{"formula": "AgLiF₂", "sg": "#31", "xc": "LDA", "V/N [Å³ per atom]": 12}
{"formula": "BaSbPO₂", "sg": "#123", "xc": "r2SCAN", "DOS near E_F (about ±0.2 eV) [states/eV per atom]": 0.449, "Hill-averaged shear modulus G_H [GPa]": 58.78, "Hill-averaged Young's modulus [GPa]": 145.6, "elastic constant C11 [GPa]": 191.7, "elastic constant C12 [GPa]": 84.96, "elastic constant C13 [GPa]": 25.75}